ScTiIrGa [P4mm] by DFT (r2SCAN) -> V_zz(Ir) -15.9 ×10²¹ V/m², iridium electric field gradient (EFG) asymmetry parameter 0.00, magnitude of the Ir quadrupole coupling constant 313 MHz, Ir NQR frequency ν_NQR (highest line) 157 MHz
Sc4IrZn2Al [R-3m] by DFT (r2SCAN) -> V_zz(Ir) 7.74 ×10²¹ V/m², iridium electric field gradient (EFG) asymmetry parameter 0.00, magnitude of the Ir quadrupole coupling constant 153 MHz, Ir NQR frequency ν_NQR (highest line) 76.4 MHz
La2Pd3AuZn4 [P-4m2] by DFT (r2SCAN) -> V_zz(Au) 7.04 ×10²¹ V/m², gold electric field gradient (EFG) asymmetry parameter 0.00
Ba2IrInN [P4/mmm] by r2SCAN+rVV10 -> V_zz(Ir) -58.6 ×10²¹ V/m², iridium electric field gradient (EFG) asymmetry parameter 0.00